| compound | symmetry | case | functional | remark | result |
|---|---|---|---|---|---|
| IrO2 | P42/mnm | (100) surface, 4.5 Å film | PBEsol | - | mean density of states in a window of roughly ±0.2 eV centred on E_F 0.863 states/eV per atom |
| 1T-tantalum disulfide | P3̄m1, #164 | 2D sheet, number of layers: 4 | LDA | - | mean density of states in a window of roughly ±0.2 eV centred on E_F 0.473 states/eV per atom |
| CoCu | P-6m2 | (11-20) surface, 6.1 Å film | PBE | - | mean density of states in a window of roughly ±0.2 eV centred on E_F 1.073 states/eV per atom; spin polarisation in the vicinity of the Fermi level -74.75 %; maximum site-projected spin moment 1.894 μ_B |
| tetragonal GeSiW | I4mm, #107 | (100) face, 8.1 Å thick | PBE | - | mean density of states in a window of roughly ±0.2 eV centred on E_F 0.542 states/eV per atom |
| CdI2-type iron(II) iodide | - | 2D sheet, number of layers: 2 | r²SCAN+rVV10 | not the ground state | mean density of states in a window of roughly ±0.2 eV centred on E_F 0.887 states/eV per atom; spin polarisation in the vicinity of the Fermi level -100 %; maximum site-projected spin moment 3.505 μ_B |
| monoclinic C₂N₃Ti₅ | C2/m, #12 | - | PBEsol | - | mean density of states in a window of roughly ±0.2 eV centred on E_F 0.347 states/eV per atom |
| monoclinic GeNi₂Si | P2₁/m, #11 | (010) face, 6.8 Å thick | LDA | - | mean density of states in a window of roughly ±0.2 eV centred on E_F 0.444 states/eV per atom |
| TaWMo | Fmm2 | (010) surface, 9.2 Å film | PBE | - | mean density of states in a window of roughly ±0.2 eV centred on E_F 0.733 states/eV per atom |
| hexagonal intermetallic LaCu₂ | P6/mmm, #191 | (101̄1) face, 13.2 Å thick | PBE+D3(BJ) | - | mean density of states in a window of roughly ±0.2 eV centred on E_F 0.768 states/eV per atom |
| orthorhombic intermetallic WNb | Cmmm, #65 | (010) face, 18.2 Å thick | r2SCAN | - | mean density of states in a window of roughly ±0.2 eV centred on E_F 0.742 states/eV per atom |
| tetragonal intermetallic CuAl₃ | P4/mmm, #123 | - | PBE | doubtful: the k-mesh, or the interpolation on it, may be too coarse | mean density of states in a window of roughly ±0.2 eV centred on E_F 0.293 states/eV per atom |
| α-zirconium monosilicide | - | (001) face, 7.9 Å thick | LDA | - | mean density of states in a window of roughly ±0.2 eV centred on E_F 0.923 states/eV per atom |
| C54-titanium disilicide | - | (010) face, 12.3 Å thick | PBE | - | mean density of states in a window of roughly ±0.2 eV centred on E_F 0.498 states/eV per atom |
| orthorhombic vanadium tungsten silicide VWSi₄ | Cmmm, #65 | (010) face, 7.8 Å thick | r²SCAN+rVV10 | - | mean density of states in a window of roughly ±0.2 eV centred on E_F 0.602 states/eV per atom |
| cubic intermetallic Li₂PdAl | F4̄3m, #216 | (110) face, 8.6 Å thick | PBEsol | doubtful | mean density of states in a window of roughly ±0.2 eV centred on E_F 0.457 states/eV per atom |
| FeB-type titanium monosilicide | - | - | PBEsol | - | mean density of states in a window of roughly ±0.2 eV centred on E_F 0.316 states/eV per atom |
| intermetallic CoFe | - | slab model of the (110) surface, approximately 8 Å thick | PBE | - | mean density of states in a window of roughly ±0.2 eV centred on E_F 0.674 states/eV per atom; spin polarisation in the vicinity of the Fermi level -54.57 %; maximum site-projected spin moment 2.902 μ_B |
| TaNbC2 | P-3m1 | (10-10) surface, 8.1 Å film | PBE | - | mean density of states in a window of roughly ±0.2 eV centred on E_F 0.382 states/eV per atom |
| fully lithiated graphite (C₆Li) | - | - | optB88-vdW | - | mean density of states in a window of roughly ±0.2 eV centred on E_F 0.156 states/eV per atom |
| WMo | Pmmm | - | PBEsol | - | mean density of states in a window of roughly ±0.2 eV centred on E_F 0.528 states/eV per atom |
| hexagonal close-packed zinc | - | (0001) face, 7.4 Å thick | PBE+D3(BJ) | - | mean density of states in a window of roughly ±0.2 eV centred on E_F 0.228 states/eV per atom |
| S-phase Al₂CuMg | - | (001) face, 14.2 Å thick | PW91 | - | mean density of states in a window of roughly ±0.2 eV centred on E_F 0.381 states/eV per atom |
| hexagonal tantalum phosphide | P6̄m2, #187 | - | r2SCAN | - | mean density of states in a window of roughly ±0.2 eV centred on E_F 0.145 states/eV per atom |
| trigonal CGe₂Si₃ | P3m1, #156 | (112̄0) face, 5.4 Å thick | PBE | - | mean density of states in a window of roughly ±0.2 eV centred on E_F 0.410 states/eV per atom |